We ran HSE06 on K2CaMgP2 (Ibam) and found that its calculated E_gap is 2.3 eV.
When Al2SeSBr2 (Cm) is calculated with HSE06, the calculated E_gap is 4.1 eV.
When HgPSe2S (P-1) is calculated with HSE06, the calculated E_gap is 2.1 eV.
We ran HSE06 on Cs(NH3)NH2 (Pnma) and found that its calculated E_gap is 3.6 eV.
We ran r2SCAN on PbPdIO6 (C2) and found that its calculated E_gap is 0.7 eV.
We ran HSE06 on Bi4(P2S6)3 (P21/c) and found that its calculated E_gap is 2.5 eV.
We ran HSE06 on BaGeIrO6 (P312) and found that its calculated E_gap is 1.6 eV.
We ran HSE06 on Fr2LiCeI6 (Fm-3m) and found that its calculated E_gap is 4.1 eV.
We ran HSE06 on VRuBi (P4/nmm) and found that its calculated E_gap is 0.0 eV.
We ran r2SCAN+rVV10 on TlLuGeSe3 (P2_1/m) and found that its calculated E_gap is 1.1 eV.
We ran HSE06 on Li2AmN2 (P-3m1) and found that its calculated E_gap is 0.0 eV.
When Hf3ZrBN3 (Pm-3m) is calculated with HSE06, the calculated E_gap is 0.0 eV.
We ran HSE06 on Ra3SrSe4 (Cmmm) and found that its calculated E_gap is 3.0 eV.
We ran HSE06 on MnZrTe4 (P2/m) and found that its calculated E_gap is 0.0 eV.
When Cs3Pm2ErTe6 (C2/m) is calculated with HSE06 (remark: 4f levels left out), the calculated E_gap is 1.9 eV.
When Sc3SiSe2 (C2/c) is calculated with HSE06, the calculated E_gap is 0.0 eV.